| formula | space group | functional | result |
|---|---|---|---|
| Na5MgSiP | P-6m2 | LAK | net moment 0.00 μB per atom |
| monoclinic LiCr2O4 | C2/c | r²SCAN+U | volume 9.9 Å³ per atom |
| Hg4CdO5 | C2 | HSE06 | calculated band gap 2.23 eV |
| cubic caesium hydride (CsH) | Pm-3m | derived from G0W0 from HSE06 | widening of HSE06's gap by G0W0 1.49 eV |